Computed values

compound & space group & system & functional & remark & result \\
\hline
V$_2$MoSn & Ama2 & under biaxial strain of +0.75% in the (010) plane & DFT (PBEsol) & - & elastic strain energy 1.543 meV atom⁻¹; average of the two in-plane principal stresses (tension taken as positive) 2.257 GPa \\
TaNb$_3$Co$_4$P$_4$ & Pm & under +6.75% shear between [100] and [001] & r2SCAN meta-GGA & - & elastic strain energy 23.53 meV atom⁻¹; shear stress component 8.951 GPa \\
Mg$_4$SnSe$_5$ & R$\bar{3}$m & under +1.12% shear between [0001] and [11$\bar{2}$0] & SevenNet-l3i5 (machine-learned potential) & - & elastic strain energy 0.277 meV atom⁻¹; shear stress component 0.355 GPa \\
AgGa$_2$PSe$_2$ & I$\bar{4}$m2 & under biaxial strain of -0.5% in the (001) plane & r2SCAN meta-GGA & - & elastic strain energy 0.432 meV atom⁻¹; average of the two in-plane principal stresses (tension taken as positive) -0.472 GPa \\
monoclinic ReMo$_2$S$_4$Se$_2$ & Cm & -0.75% biaxial strain in the (001) plane & r²SCAN+D3(BJ) & - & elastic strain energy 0.636 meV atom⁻¹; average of the two in-plane principal stresses (tension taken as positive) -0.579 GPa \\
HfTiSnS6 & R-3 & +1.5% uniaxial strain along [11-20] & rev-vdW-DF2 & - & elastic strain energy 1.435 meV atom⁻¹; σ (uniaxial, tension positive) 1.516 GPa \\
wurtzite cadmium oxide & - & -2% [11$\bar{2}$0] uniaxial strain & AM05 & - & elastic strain energy 1.026 meV atom⁻¹; σ (uniaxial, tension positive) -0.990 GPa \\
cubic barium disilicide & - & under biaxial strain of -1.2% in the (001) plane & SG4 & - & elastic strain energy 2.128 meV atom⁻¹; average of the two in-plane principal stresses (tension taken as positive) -1.136 GPa \\
SrMgSn$_2$Se$_4$ & Cmmm & under biaxial strain of +1.5% in the (100) plane & PET-OMAD-S (machine-learned potential) & - & elastic strain energy 3.493 meV atom⁻¹; average of the two in-plane principal stresses (tension taken as positive) 1.420 GPa \\
TiPt$_2$S$_3$Se$_3$ & P3m1 & under biaxial strain of -1.6% in the (0001) plane & r²SCAN+D3(BJ) & - & elastic strain energy 5.998 meV atom⁻¹; average of the two in-plane principal stresses (tension taken as positive) -2.877 GPa \\
Pb$_7$SSe$_4$Te$_2$ & R$\bar{3}$m & -0.8% [11$\bar{2}$0] uniaxial strain & r2SCAN meta-GGA & - & elastic strain energy 0.348 meV atom⁻¹; σ (uniaxial, tension positive) -0.446 GPa \\
sodium oxide & Fd$\bar{3}$m & under biaxial strain of +1% in the (111) plane & DFT (PBEsol) & - & elastic strain energy 0.487 meV atom⁻¹; average of the two in-plane principal stresses (tension taken as positive) 0.192 GPa \\
Hf$_7$AlC$_2$N$_2$ & Pmm2 & under biaxial strain of +3% in the (001) plane & PET-OMAD-S (machine-learned potential) & - & elastic strain energy 31.94 meV atom⁻¹; average of the two in-plane principal stresses (tension taken as positive) 10.81 GPa \\
Hg$_5$S$_2$Te$_3$ & I$\bar{4}$m2 & under +1.12% shear between [001] and [110] & PET-OMat-S (machine-learned potential) & - & elastic strain energy 0.225 meV atom⁻¹; shear stress component 0.194 GPa \\
TaV7 & I4/mmm & +1.5% shear strain between [001] and [100] & HSE06 hybrid DFT & doubtful: the k-mesh, or the interpolation on it, may be too coarse & elastic strain energy -0.565 meV atom⁻¹; shear stress component -0.550 GPa \\
BaMg$_2$Si$_2$O$_7$ & C2/c & -1% [100] uniaxial strain & rigid-ion Morse (force field) & - & elastic strain energy 0.270 meV atom⁻¹; σ (uniaxial, tension positive) -0.653 GPa \\
rutile SnO2 & P42/mnm & +1.6% uniaxial strain along [110], other dimensions held & r2SCAN meta-GGA & - & elastic strain energy 3.871 meV atom⁻¹; σ (uniaxial, tension positive) 6.275 GPa \\
Cd$_3$ZnS$_2$Te$_2$ & R3m & under biaxial strain of +0.5% in the (0001) plane & r2SCAN meta-GGA & - & elastic strain energy 0.413 meV atom⁻¹; average of the two in-plane principal stresses (tension taken as positive) 0.457 GPa \\
SbSe$_2$ & C2/m & under biaxial strain of +2% in the (001) plane & PET-OMAD-S+D3(BJ) (machine-learned potential) & - & elastic strain energy 5.660 meV atom⁻¹; average of the two in-plane principal stresses (tension taken as positive) 1.851 GPa \\
Ruddlesden–Popper Sr$_4$Ti$_3$O$_{10}$ & - & under +1.5% shear between [110] and [001] & r2SCAN meta-GGA & - & elastic strain energy 0.807 meV atom⁻¹; shear stress component 1.355 GPa \\
Sn$_4$Ta$_4$TeSe$_3$ & I4mm & under biaxial strain of -2% in the (001) plane & r²SCAN+D3(BJ) & doubtful & elastic strain energy 9.794 meV atom⁻¹ \\
Ru$_5$NiSi$_6$ & C2/m & -2% [010] uniaxial strain & SevenNet-l3i5 (machine-learned potential) & - & elastic strain energy 3.043 meV atom⁻¹; σ (uniaxial, tension positive) -3.866 GPa \\
Pb$_3$P$_2$Se$_6$ & P$\bar{3}$ & +2% [1$\bar{1}$00] uniaxial strain, lateral dimensions fixed & SevenNet-l3i5 (machine-learned potential) & - & elastic strain energy 1.506 meV atom⁻¹; σ (uniaxial, tension positive) 0.806 GPa \\
tetradymite (Bi$_2$Te$_2$S) & - & under +4.5% shear between [1$\bar{1}$00] and [0001] & SevenNet-l3i5+D3(BJ) (machine-learned potential) & - & elastic strain energy 4.215 meV atom⁻¹; shear stress component 0.931 GPa \\
Ca$_3$SiO & Imma & -0.5% [010] uniaxial strain & DFT (PBEsol) & - & elastic strain energy 0.220 meV atom⁻¹; σ (uniaxial, tension positive) -0.598 GPa \\
phosphorus & R$\bar{3}$m & +2.4% [0001] uniaxial strain, lateral dimensions fixed & rVV10 & - & elastic strain energy 0.952 meV atom⁻¹; σ (uniaxial, tension positive) 0.516 GPa \\
SnGeSeTe & R3m & (10$\bar{1}$0) biaxial strain, ε$_∥$ = +2%, ε$_⊥$ = 0 & mBEEF & - & elastic strain energy 3.782 meV atom⁻¹; average of the two in-plane principal stresses (tension taken as positive) 1.019 GPa \\
silver thiophosphate & Pmn2$_1$ & under +4.5% shear between [001] and [010] & PET-OMAD-S (machine-learned potential) & - & elastic strain energy 1.628 meV atom⁻¹; shear stress component 0.540 GPa \\
Hf$_6$VSb$_2$ & P$\bar{6}$2m & under +1.8% shear between [1$\bar{1}$00] and [0001] & MACE-MPA-0 (machine-learned potential) & - & elastic strain energy 1.513 meV atom⁻¹; shear stress component 1.270 GPa \\
MgCd$_3$SSe$_3$ & P3m1 & under biaxial strain of -4.5% in the (0001) plane & SevenNet-0 (machine-learned potential) & - & elastic strain energy 28.12 meV atom⁻¹; average of the two in-plane principal stresses (tension taken as positive) -3.550 GPa \\
WCrNi & Imma & under biaxial strain of +1% in the (010) plane & PET-MAD-S 1.6 (machine-learned potential) & - & elastic strain energy 2.559 meV atom⁻¹; average of the two in-plane principal stresses (tension taken as positive) 3.370 GPa \\
CSi$_5$ & R32 & under biaxial strain of -0.5% in the (0001) plane & GFN1-xTB (tight binding) & - & elastic strain energy 0.596 meV atom⁻¹; average of the two in-plane principal stresses (tension taken as positive) -1.107 GPa \\